* Mo(110), with half a layer of O in threefold hollows (2×1), surface Mo atom (bonded to O and 10 Mo, and to 2 O of the adsorbate; 1.1 Å below the adsorbate-free surface's top heavy atom) beside reacted RuO4 (split into O3Ru (on Mo) and O (on Mo)), coverage 0.89 per nm²: PBEsol ΔSCF on r²SCAN+rVV10 geometries (remark: its lab check passed, but had no case like this; other products may be lower) core-level Mo 3d5/2 binding energy (from the Fermi level, calibrated to one measured line) 228.37 eV, core-level Mo 3d5/2 binding-energy shift (relative to the substrate's own line) 0.48 eV